Computed values

We ran HSE06 hybrid DFT on BiSb3V4O16 (P2) and found that its average distance between Sb and its 8 nearest neighbours is 2.498 angstrom.